Simulation summary

crystal, space group, system, observed, functional, theoretical minimum vertical band gap [eV]
trigonal ordered Ge0.25Si0.75C, #156, "ε_biax = -1.5% in the (0001) plane, all other strains zero", -, HSE06@PBE, 4.390
orthorhombic CaHfO3, Pnma, +0.5% biaxial strain in the (100) plane, -, HSE06@PBE, 6.451
Ge4SSe2Te, Pm, "+4.5% uniaxial strain along [001], other dimensions held", -, rev-vdW-DF2, 0.703
hexagonal Cs5LiTe3, #189, at 2 GPa, -, DFT (LDA), 1.072
Si3GeO8, C2/m, -, -, PBE+rVV10L, 3.615
tetragonal ordered GaP0.5Sb0.5, #115, "biaxial ε∥ = +1.5%, (001) plane", -, PBE0, 1.545
trigonal ordered ZnSe0.5Te0.5, #156, -, "ZnSe0.5Te0.5 (alloy, F-43m): band gap 2.3 eV", HSE06@PBE, 1.224
rhombohedral HfLi8O6, #148, +1% axial strain in the [0001] direction, -, HSE06@PBE, 7.163